When a neutral vacancy on the Cd sublattice (site 5 of 6) in Cd6ZnS2Se5 [R3m] (42-atom supercell, referenced to the pure elements) is calculated with HSE06 (remark: doubtful: it includes the strain energy of another functional's geometry), the formation enthalpy is 4.96 eV.
We ran r2SCAN on a neutral Gd interstitial in CsGdS2 [R-3m] (28-atom supercell, referenced to the pure elements) and found that its formation enthalpy is 3.10 eV.